Calculations on the surface reaction MoF₆_ads → MoF₅_ads + F_ads on Mo(110) with 10.7 × 10¹⁴ cm⁻² of preadsorbed Si (lateral cell area: 1.12 nm²) with harmonic transition-state theory on rev-vdW-DF2 (remark: this method missed its lab check on clean surfaces' barriers; the surface itself rearranges; only an estimate, as no saddle converged; may be too fast, as any rise to the separated fragments isn't counted; further bonds break past the saddle) yield a log₁₀ of the forward rate constant kf (s⁻¹) at 200 °C of 11.6, a log₁₀ of the forward rate constant kf (s⁻¹) at 300 °C of 11.8, a log₁₀ of the forward rate constant kf (s⁻¹) at 400 °C of 12.0 and a log10 of the reaction probability per incident gas molecule at 300 °C of 0.0. Calculations on CCHCHCC* → CCHCHC* + C* on Ru(0001) with harmonic transition-state theory on RPBE//rev-vdW-DF2 yield a log₁₀ of the forward rate constant kf (s⁻¹) at 200 °C of 1.2, a log₁₀ of the forward rate constant kf (s⁻¹) at 300 °C of 3.3, a log₁₀ of the forward rate constant kf (s⁻¹) at 400 °C of 4.7 and a log10 of the reverse rate constant in s⁻¹ at 300 °C, per site at unit coverages of -1.7.